Simulation summary

When Sc<sub>2</sub>AgAuSn<sub>2</sub>S<sub>8</sub> in Imm2 is calculated with PBEsol, the ρ<sub>calc</sub> is 4.898 g/cc, the nearest-neighbor distance averaged over all atoms is 2.478 Å, the lattice parameter along the a axis is 7.460 Å, the b-axis length is 7.575 Å, the c is 10.66 Å and the mean nearest-neighbour (NN) distance of silver for a coordination number of 4 is 2.457 Å.
When the (110) surface plane of NaAlSe<sub>2</sub> in I-42d (11.7 Å thick film) is calculated with revTPSS, the electron affinity (EA) is 2.70 eV.
When aluminum at the boron position in La<sub>2</sub>Pd<sub>6</sub>B in R-3m (1 of 4 replaced) is calculated with HSE06, the average DOS within approximately ±0.4 eV of the Fermi level is 0.242 states/eV per atom.
We ran PBEsol on a neutral vacancy on the germanium sublattice (next to 1 Si and 3 Sn) in Si<sub>7</sub>Ge<sub>2</sub>Sn<sub>5</sub> in Cm (supercell of 42 atoms) and found that its computed HOMO-LUMO gap is 0.000 eV.
We ran PBEsol on selenium at the sulfur position (site 1 of 3) in tetragonal diindium trisulfide (1 of 24 replaced) and found that its substitutional energy is 0.30 eV.
When the (101) surface plane of Sc<sub>5</sub>Ru<sub>4</sub>Pt in P4/mmm (9.4 Å thick film) is calculated with PBEsol, the average DOS within approximately ±0.2 eV of the Fermi level is 0.844 states/eV per atom.
When a neutral vacancy on the lutetium sublattice (5-fold site) in Lu<sub>4</sub>B<sub>3</sub>C<sub>4</sub> in P2/m (supercell of 44 atoms) is calculated with r2SCAN, the average DOS within approximately ±0.4 eV of the Fermi level is 0.216 states/eV per atom.
We ran r2SCAN on HfZrCo<sub>2</sub>Ni<sub>2</sub>In<sub>2</sub> in P-4m2 and found that its computed electronic band gap is 0.00 eV.
When Ca2MgCoS4 in Pmm2 is calculated with GAM (remark: doubtful: it includes the strain energy of another functional's geometry), the E<sub>mix</sub> (ref. CaMgS<sub>2</sub> and CaCoS<sub>2</sub>, both Pmmn) is 22.23 meV/atom.
When phosphorus at the tellurium position (6-fold site) in a sheet of VTe<sub>5</sub> (1 of 30 replaced) is calculated with PBEsol, the work function is 4.41 eV.
When Li substituting for Ag in NbAgIn2 in P4/mmm (1 in 8) is calculated with r2SCAN, the substitutional energy is -0.43 eV.
When a neutral vacancy on the bismuth sublattice in a sheet of Bi<sub>2</sub>S<sub>2</sub>Se (supercell of 35 atoms) is calculated with r2SCAN (remark: doubtful), the work function is 6.61 eV.